At the PBEsol on r2SCAN+rVV10 geometries level, a shorted capacitor of polar (Pca21) Hf0.5Zr0.5O2 (001) on W(110) and under Mo(110) (8 cation planes thick, ordered alloy, bcc W and bcc Mo strained to fit the film, abrupt single-domain model, polarization counted from cubic fluorite, polarized toward the top interface) (remark: the same calculation in HSE06 missed its lab check) shows an E_C − E_F at the interface that the polarisation points away from of 1.30 eV, a Φ_n (P pointing toward the interface) of 1.19 eV, a Φ_p (P pointing away from the interface) of 2.74 eV and a hole barrier height for polarization directed toward the interface of 2.85 eV.
According to rev-vdW-DF2, AlH(CH3)2* → Al(CH3)2* + H* on the Al-terminated Al3Ti(110) surface has an Al–H distance in the transition state, breaking bond of 2.33 Å, a magnitude of the TS imaginary frequency with the slab atoms held fixed of 275 1/cm, a total net Bader charge of the adsorbed species in the TS geometry of -0.84 e and a zero-point vibrational energy correction to the forward reaction barrier of -0.08 eV.
According to r²SCAN, an unsupported 3.01-nm-thick nanosheet with (110) faces, made of cubic CoSi2 (Fm-3m) (16 atomic layers, 300 K, current along [1-10], by projection on atomic spheres) has a layer-resolved ballistic conductance fraction (layer 7 from the top, mixed Co–Si plane) of 6.2 % and a layer-resolved ballistic conductance fraction (layer 8 from the top, mixed Co–Si plane) of 6.6 %.
According to rev-vdW-DF2, HCHO* dissociation to CH2* + O* on Si-terminated IrSi(011) (cell axes ordered b < a < c) has a C–O distance in the transition state, breaking bond of 2.23 Å, a magnitude of the TS imaginary frequency with the slab atoms held fixed of 373 1/cm, a total net Bader charge of the adsorbed species in the TS geometry of -1.28 e and a zero-point vibrational energy correction to the forward reaction barrier of -0.08 eV.
According to r²SCAN, an O atom (neighbours Zn at 2.05 Å (which has 5 O), Zn at 2.05 Å (4 O), In at 2.15 Å (5 O), In at 2.22 Å (4 O); 2.39 Å from the defect) at an O vacancy (charge +1; the missing O was bonded to 2 In and 2 Zn; nearest metals In at 1.7 Å, Zn at 2.0 Å, Zn at 2.3 Å, Ga at 3.0 Å and In at 3.1 Å) in amorphous In-Ga-Zn oxide (In:Ga:Zn = 1:1:4) (remark: not checked against measurements; a learned potential made the glass; this form is never the stable one in HSE06) has an isotropic hyperfine interaction constant of the ¹⁷O nucleus of -37.7 MHz, a smallest-magnitude principal component of the oxygen-17 hyperfine interaction of -26.9 MHz, an intermediate-magnitude ¹⁷O A-tensor principal component of -27.1 MHz and a ¹⁷O hyperfine principal value (largest in magnitude) of -59.2 MHz.
At the r2SCAN + Boltzmann transport with a constant mean free path level, B2 BeNi (r2SCAN structure) (remark: not checked against measurements; the lattice has imaginary phonons at 295 K in one or more functionals) shows a transverse orbital magnetoresistance Δρ/ρ at Bλ = 100 T nm (averaged over three axes) of 0.72 %, a transverse orbital magnetoresistance Δρ/ρ at Bλ = 1000 T nm (averaged over three axes) of 22 %, a longitudinal orbital MR (three-axis average, field × mean free path = 100 T nm) of 0.077 % and a longitudinal orbital MR (three-axis average, field × mean free path = 1000 T nm) of 2.0 %.
At the transition-state theory on HSE06-D3(BJ)//r2SCAN+rVV10 level, the reaction O-H* + ZrCl4 → O-ZrCl3* + HCl at a full inhibitor layer of (dimethylamino)trimethylsilane (bound by SiMe3(NMe2) + H* → SiC3H9* + C2H7N; 2.8 per nm²), less one molecule per cell, on a-SiO2 slab with 4.1 surface OH per nm² (1.45 nm² cell, gas at 10 Pa) (remark: not checked against measurements; one patch of a glass that a learned potential made; the slab has a lower form; with estimated vibrations) shows an activation energy of the reaction from the adsorbed state, from the local Arrhenius slope at 250 °C of 0.70 eV, a log10 of the forward rate constant from the adsorbed state (s⁻¹) at 250 °C of 6.4, a log10 of the backward rate constant (s⁻¹) at 250 °C of 10.7, an Arrhenius activation energy for desorption of the gaseous product at 250 °C of 0.35 eV, a log10(k_des/s⁻¹) of the gaseous product at 250 °C of 12.2 and a log10 of the reactive sticking probability at 250 °C of -1.4.
At the ωB97M-V//ωB97X-D3(BJ) level, the gas-phase protolysis ZrCl4 + H2O2 → Zr(OOH)Cl3 + HCl shows an Eckart-barrier tunneling enhancement factor at the highest saddle point at 100 °C of 1, an Eckart-barrier tunneling enhancement factor at the highest saddle point at 200 °C of 1, an Eckart-barrier tunneling enhancement factor at the highest saddle point at 300 °C of 1 and an Eckart-barrier tunneling enhancement factor at the highest saddle point at 400 °C of 1.